Calculations on the gas-phase dissociative electron attachment e⁻ + Si(OMe)2(OiPr) → Si(OMe)(OiPr)⁻ + OCH3 with B2GP-PLYP-D3(BJ)//ωB97X-D3(BJ) (remark: not checked against measurements) yield a thermochemical threshold energy at 0 K of 3.13 eV.